Simulation summary

With r2SCAN, we obtain for TiNb2Rh3 (space group No. 65) an interband contribution to ε_2 at 0.5 eV of 69, an interband contribution to ε_2 at 0.75 eV of 63, an interband contribution to ε_2 at 1 eV of 60, an interband contribution to ε_2 at 1.25 eV of 33, an interband contribution to ε_2 at 1.5 eV of 29 and an interband contribution to ε_2 at 2 eV of 29.
Calculations on Sr2PtZn3Ge4 (space group No. 115) with r2SCAN yield an electric field gradient V_zz at Sr of -0.99 ×10²¹ V/m², a η_Q(Sr) of 0.45, a Sr quadrupolar coupling constant C_Q (absolute value) of 7.29 MHz and a frequency of the uppermost Sr NQR line of 1.20 MHz.
Calculations on Sc2Pd4CuSn (space group No. 166) with r2SCAN yield an unscreened Drude plasma frequency ħω_p of 4.74 eV, a minimum unscreened plasma energy over polarizations of 4.31 eV, a lowest plasmon excitation energy of 12.33 eV, a −ε′/ε″ (633 nm) of 0.33, a solar energy absorption of an opaque layer of 42 % and a fraction of daylight transmitted by a 10-nm-thick film of 44 %.
With r2SCAN, we obtain for Cu5Sb (space group No. 65) an average Bader volume per Cu atom of 12.2 Å3 and an average Bader volume per Sb atom of 19.2 Å3.
Calculations on Ho2NiAs2 (space group P63/mmc) with r2SCAN yield a stiffness coefficient c11 of 186 GPa, a stiffness coefficient c12 of 83.7 GPa, a stiffness coefficient c13 of 69.2 GPa, a stiffness coefficient c33 of 143 GPa and a stiffness coefficient c44 of 66.6 GPa.
With r2SCAN+rVV10, we obtain for PdRh2Te6 (space group No. 12) a σ_abs/V for a small spherical nanoparticle in water at λ = 400–700 nm of 13 μm²/μm³ and a σ_abs/V for a small spherical nanoparticle in water at λ = 700–1350 nm of 4.5 μm²/μm³.
With r2SCAN, we obtain for Mn3Ni12Zn (space group No. 123) an electric field gradient V_zz at Zn of 0.24 ×10²¹ V/m², a η_Q(Zn) of 0.00, a Zn quadrupolar coupling constant C_Q (absolute value) of 0.718 MHz and a frequency of the uppermost Zn NQR line of 0.216 MHz.
Calculations on Rh4AgZnGa2 (space group P4/mmm) with r2SCAN yield a plasma frequency ω_p of 5.68 eV, an RMS Fermi velocity of 5.95 ×10⁵ m/s, a ρ_0λ product of 9.89 ×10⁻¹⁶ Ω m², a minimum plasma energy ħω_p of 5.58 eV, a maximum plasma frequency of 5.73 eV and a best-axis ρλ of 9.63 ×10⁻¹⁶ Ω m².